Computed values

Task: estimate the ωB97M-V/SMD//B3LYP-D4 with no outer waters result for the aqueous [Y(HPO$_4$)(H$_2$O)$_8$]⁺ ion (capped square antiprismatic, singlet, ligand bound by 1 phosphoryl O, protonated at phosphoryl O; ligand, in any protonation state: phosphate).
Answer: Wiberg bond order from Y to the ligand's phosphoryl O 0.48, minimum yttrium–water Wiberg bond index 0.23 and max. WBI(Y–OH2) 0.30